| formula | space group | theory | result |
|---|---|---|---|
| Na3PaGe2Se6 | C2/m | r2SCAN+rVV10 | mean Bader atomic volume of sodium 9.6 Å^3; mean Bader atomic volume of protactinium 20.1 Å^3; mean Bader atomic volume of germanium 18.1 Å^3; mean Bader atomic volume of selenium 34.7 Å^3 |
| Hf2NiSi2 | P4/mbm | r²SCAN | mean Bader atomic volume of hafnium 14.1 Å^3; mean Bader atomic volume of nickel 15.3 Å^3; mean Bader atomic volume of silicon 17.1 Å^3 |